{"formula": "atomic F adsorbed on Ru/Si-terminated CsCl-type RuSi(110)", "xc": "rev-vdW-DF2", "adsorption zero-point energy difference, adsorbed minus free state [eV]": 0.05, "q_Bader(ads) [e]": -0.87, "ΔΦ (after minus before adsorption) at one adsorbate per 0.97 nm² [eV]": 0.33, "highest unscaled harmonic adsorbate frequency ω_max [1/cm]": 599}
{"formula": "CO* on Al-terminated Al₃Ti(110)", "xc": "rev-vdW-DF2", "adsorption zero-point energy difference, adsorbed minus free state [eV]": 0.06, "q_Bader(ads) [e]": -0.76, "ΔΦ (after minus before adsorption) at one adsorbate per 1.4 nm² [eV]": 0.17, "highest unscaled harmonic adsorbate frequency ω_max [1/cm]": 1777}
{"formula": "adsorbed SiCl₂ on W(110)", "xc": "rev-vdW-DF2", "remark": "some starts fell apart, so it may be short-lived", "adsorption zero-point energy difference, adsorbed minus free state [eV]": 0.03, "q_Bader(ads) [e]": -0.64, "ΔΦ (after minus before adsorption) at one adsorbate per 1.14 nm² [eV]": -0.17, "highest unscaled harmonic adsorbate frequency ω_max [1/cm]": 402}
{"formula": "SiBr₃I* on Si-terminated C54-TiSi₂(111)", "xc": "rev-vdW-DF2", "adsorption zero-point energy difference, adsorbed minus free state [eV]": 0.01, "q_Bader(ads) [e]": -0.09, "ΔΦ (after minus before adsorption) at one adsorbate per 1.36 nm² [eV]": -0.15, "highest unscaled harmonic adsorbate frequency ω_max [1/cm]": 455}
{"formula": "surface-bound NH₃ on silicon-terminated tetragonal MoSi₂(112)", "xc": "rev-vdW-DF2", "adsorption zero-point energy difference, adsorbed minus free state [eV]": 0.11, "q_Bader(ads) [e]": 0.03, "ΔΦ (after minus before adsorption) at one adsorbate per 1.24 nm² [eV]": -1.02, "highest unscaled harmonic adsorbate frequency ω_max [1/cm]": 3418}
{"formula": "SiI₂* on Si-terminated Mo₃Si(110)", "xc": "rev-vdW-DF2", "remark": "some starts fell apart, so it may be short-lived", "adsorption zero-point energy difference, adsorbed minus free state [eV]": 0.02, "q_Bader(ads) [e]": -0.41, "ΔΦ (after minus before adsorption) at one adsorbate per 1.35 nm² [eV]": 0.18, "highest unscaled harmonic adsorbate frequency ω_max [1/cm]": 290}
{"formula": "adsorbed CH₂CHCHCH₂ on Ru(101̄1)", "xc": "rev-vdW-DF2", "adsorption zero-point energy difference, adsorbed minus free state [eV]": -0.06, "q_Bader(ads) [e]": -0.51, "ΔΦ (after minus before adsorption) at one adsorbate per 0.93 nm² [eV]": -0.84, "highest unscaled harmonic adsorbate frequency ω_max [1/cm]": 3047}
{"formula": "adsorbed CH₃CH₂I on Cu(111)", "xc": "rev-vdW-DF2", "adsorption zero-point energy difference, adsorbed minus free state [eV]": 0, "q_Bader(ads) [e]": 0.11, "ΔΦ (after minus before adsorption) at one adsorbate per 0.9 nm² [eV]": -1.08, "highest unscaled harmonic adsorbate frequency ω_max [1/cm]": 3051}